Task: estimate the rev-vdW-DF2 result for In₂BaTe₂ (space group R3̄m).
Answer: net spin moment 0.00 μB per atom

Task: estimate the r2SCAN result for In₂Pd₃S₂ (space group R3̄m).
Answer: net spin moment 0.00 μB per atom

Task: estimate the r²SCAN+rVV10 result for GaIn₃LiP₃TeS (space group C2).
Answer: net spin moment 0.00 μB per atom

Q: What does r2SCAN give for SnTiHf₂C₂ (space group P6₃/mmc)?
A: The net spin moment is 0.00 μB per atom.

Q: What does r2SCAN give for Co₃FeW₂Ti₂CaNaAs₆ (space group Pm)?
A: The net spin moment is 0.00 μB per atom.

Task: estimate the r2SCAN result for Ir₂ZnSe₄ (space group Fd3̄m).
Answer: net spin moment 0.00 μB per atom

Q: What does r2SCAN give for Ti₂N₂F (space group I4/mmm)?
A: The net spin moment is 0.00 μB per atom.

Q: What does r2SCAN give for Nb₈Li₇O₂₄ (space group P1) (remark: the magnetic order is undecided)?
A: The net spin moment is 0.03 μB per atom.

Q: What does r2SCAN give for Al₄GaCuW₂ (space group Pmm2)?
A: The net spin moment is 0.00 μB per atom.

Task: estimate the r2SCAN result for Tl₃HgZrLu₃ (space group P4mm) (remark: the magnetic order is undecided).
Answer: net spin moment 0.03 μB per atom

Q: What does HSE06+D3 give for PbI2 (space group P63/mmc)?
A: The net spin moment is 0.00 μB per atom.

Q: What does rev-vdW-DF2 give for Zr₂LiN₂Cl₂ (space group R3̄m)?
A: The net spin moment is 0.00 μB per atom.

Q: What does r2SCAN give for Ba₃Ti₃O₁₂B₂ (space group P31m)?
A: The net spin moment is 0.00 μB per atom.

Task: estimate the r2SCAN result for NdCa₄O₅ (space group I4/m) (remark: 4f moments left out).
Answer: net spin moment 0.00 μB per atom

Task: estimate the r2SCAN result for TlBO2 (space group R-3c).
Answer: net spin moment 0.00 μB per atom

Task: estimate the r²SCAN+U result for V₂Nb₂TiO₆ (space group Cmcm).
Answer: net spin moment 0.00 μB per atom

Q: What does r2SCAN give for RhCoFe₂ (space group P4/mmm)?
A: The net spin moment is 2.31 μB per atom.

Q: What does r²SCAN+rVV10 give for PbNb₆Te (space group P4/nmm)?
A: The net spin moment is 0.00 μB per atom.

Task: estimate the r²SCAN+rVV10 result for Mg2Hg2Te3I2 (space group P-4m2).
Answer: net spin moment 0.00 μB per atom

Task: estimate the r2SCAN result for PdF2-type nickel difluoride.
Answer: net spin moment 0.00 μB per atom

Task: estimate the r2SCAN result for Co₂CaGeO₆ (space group C2/m).
Answer: net spin moment 0.00 μB per atom

Task: estimate the r2SCAN result for norbergite-type Al₃BO₆.
Answer: net spin moment 0.00 μB per atom

Q: What does r²SCAN+rVV10 give for In3Se4 (space group C2/m)?
A: The net spin moment is 0.00 μB per atom.

Task: estimate the r2SCAN result for NiYbSi₂ (space group Cmcm).
Answer: net spin moment 0.00 μB per atom

Q: What does r2SCAN give for MoVLaCaO₆ (space group P2₁)?
A: The net spin moment is 0.00 μB per atom.

Task: estimate the r2SCAN result for ramsdellite titania (space group Pnma).
Answer: net spin moment 0.00 μB per atom

Q: What does r²SCAN+rVV10 give for As₂O₂S (space group P2₁/c)?
A: The net spin moment is 0.00 μB per atom.

Task: estimate the r2SCAN result for Sn₂ZnCl₆ (space group P1̄).
Answer: net spin moment 0.00 μB per atom

Q: What does PBEsol give for MoTlO₄ (space group P3̄m1)?
A: The net spin moment is 0.00 μB per atom.

Q: What does PBEsol give for GaSc₃O (space group Pm3̄m)?
A: The net spin moment is 0.00 μB per atom.

Q: What does r²SCAN+rVV10 give for SnHf₄Pt₃S₁₆ (space group R3̄m)?
A: The net spin moment is 0.00 μB per atom.

Q: What does r2SCAN give for Cd₄Sr₄Na₁₂GeTe₁₂ (space group I23)?
A: The net spin moment is 0.00 μB per atom.